[DFT-HSE06] h-BN (space group P63/mmc), Mg on B's site, at the measured lattice, charge +1, spin 1, about C3v symmetry, nucleus: B with 3 N at 1.44 to 1.45 Å, 3.82 Å from the atom with the most spin, mean of 3 alike: e²qQ/h for ¹¹B = 3.71 MHz, nuclear quadrupole coupling asymmetry η = 0.04, net unpaired spin inside the atomic Voronoi polyhedron = -0.002 electrons, site-projected net spin of p character (PAW sphere) = -0.001 electrons
[LC-ωPBE-D3(BJ)/SMD//B3LYP-D4] Si-Ge bond oxidation of the SiGe model cluster SiH3-GeH3 by aqueous peroxyacetic acid/HF, concerted oxidation pathway, 3 extra explicit waters, 1 mol L⁻¹ pre-associated etchant (remark: this method missed its lab check; the change with temperature is unreliable; ωB97M-V's barriers for Ge and SiGe are far above those from measured etch rates): log10 of the Eyring rate constant per bond (s⁻¹) at 80 °C and 1 M preassociated etchant = -8.7
[PBE0-D3(BJ)/SMD//B3LYP-D4] Si–O bond cleavage by aqueous OH⁻ in the low-k organosilicate cluster model Si(CH3)F2-OSiH3, associative pathway, 3 additional explicit waters, etchant concentration 1 mol/L (remark: this method missed its lab check): free energy of activation ΔG_act (25 °C, max. rise from reactants or any prior minimum) = 43.3 kJ mol⁻¹, base-10 logarithm of the per-bond Eyring rate in s⁻¹ at 25 °C and an etchant concentration of 1 mol L⁻¹ = 5.2
[r²SCAN+rVV10] W impurity at the coincidence-matched Rh(111)/bilayer-graphene heterointerface, interfacial area of 0.81 nm² per solute, 13:16 surface-cell matching, rotated 13.9°, strains of -1.6% and -1.6% applied to the graphene (remark: the same calculation in r2SCAN missed its lab check; an idealized interface, with no sites tried inside the graphene; the host has moments that may be an artifact): effect of solute on work of separation, per solute atom, Rice-Wang (positive = cohesion-enhancing, negative = embrittling), Rh-side fracture surface carrying the solute = 0.04 eV, change in the Griffith work of interfacial separation due to the solute (solute on the Rh fracture surface) = 0.01 J m-2
[rev-vdW-DF2] hydroxyl-covered monoclinic HfO2(001) with 7.6 bridged OH groups per nm², band of the bend of OH bonded to two Hf (mixed with the symmetric Hf-O stretch of O bonded to two Hf; the 5th highest in wavenumber of 5 such; one mode per cell) at the reacting site after the step O-H* + (O)2HfCl2* → (O)3HfCl* + HCl (earlier: HfCl4 binds at O-H and loses Cl as HCl, then the grafted group loses Cl as HCl to another O-H; one surface proton had also moved), in-plane cell area of 1.1 nm² (remark: such values missed their lab check in r2SCAN+rVV10; the product may have lower forms; less sure, as it couples to atoms that were held): band position (harmonic approximation) = 588 cm^-1
[r²SCAN with semicore states] amorphous In-Ga-Zn-O (In:Ga:Zn = 1:2:1), In atom (bonded to 6 O at 2.09 to 2.36 Å), defect-free, melt-quenched sample 5 (remark: such values missed their lab check, which had only other elements; a learned potential made the glass): ¹¹⁵In quadrupole coupling C_Q (eQV_zz/h) = 258 MHz
[HSE06 on r²SCAN geometries] GaSb (space group F-43m), Zn on Ga's site at the Ga core of the 30° Shockley partial, Burgers vector 1/6⟨112⟩, line along ⟨110⟩, glide plane (111), core structure: glide set, with its core atoms paired along the line, one defect per 17.3 Å of line (remark: the same calculation in r2SCAN missed its lab check in Si; only the best place tried, as it's hardly bound or is repelled; includes the potential of a charged line, which depends on the cell; an electronic state is unsure): segregation energy to the dislocation for charge state -1, sign chosen so that positive means attraction = 0.02 eV
[optB88-vdW//rev-vdW-DF2] CHC(O)CHC(O)O + O → CC(O)CHC(O)O + OH reaction with all species adsorbed on Rh(100) (remark: not checked against measurements): surface reaction energy ΔE, each adsorbate in its own cell = -0.02 eV
[RPBE on r²SCAN geometries] Ni2Si (space group Pnma), Cr migration by the vacancy mechanism, on Ni's site, paired with a vacancy of Ni, axes b < a < c (remark: not checked against measurements): E_b(solute–vacancy), with E_b > 0 for attraction = 0.11 eV
[rev-vdW-DF2] hydroxylated α-Al2O3(0001), with 15.3 bridging OH per nm², band of the symmetric N-C stretch of CH3 bonded to N (mixed with the bend of OH bonded to two Al; rock of CH3 bonded to N; one mode per cell) at the reacting site before the step O-H* + O-SiMe2(NMe2)* → (O)2SiMe2* + HNMe2 (earlier: SiMe2(NMe2)2 binds at O-H and loses NMe2 as HNMe2), 1.4 nm² cell (remark: not checked against measurements): out-of-plane IR intensity per cell = 22 km/mol
[LAK on r²SCAN geometries] amorphous In-Ga-Zn-O (In:Ga:Zn = 2:1:3), Zn atom (bonded to 5 O; 3.45 Å from the defect) at an O vacancy (charge +2; the missing O was bonded to 2 In and 1 Zn; nearest metals Zn at 2.3 Å, In at 2.3 Å, In at 2.8 Å, In at 3.1 Å and In at 3.2 Å) (remark: such values missed their lab check; a learned potential made the glass): ⁶⁷Zn quadrupole coupling constant (C_Q) = -8.7 MHz
[r²SCAN+rVV10] α-cristobalite SiO2(101) with 4.9 single silanols per nm², gain peak (mostly the umbrella of CH3 bonded to Al; the lower in wavenumber of 2 such) in the infrared difference spectrum (after less before, reacting groups only, field normal to the surface, 20 cm-1 line width) of the step O-SiMe3* + [AlMe2(OiPr)]2 → O-Al2Me3(OiPr)2* + SiMe4 (earlier: SiMe3(NMe2) binds at O-H and loses NMe2 as HNMe2), 1.6 nm² cell (remark: such values missed their lab check in r2SCAN+rVV10; the product may have lower forms): band position (harmonic approximation) = 1191 cm^-1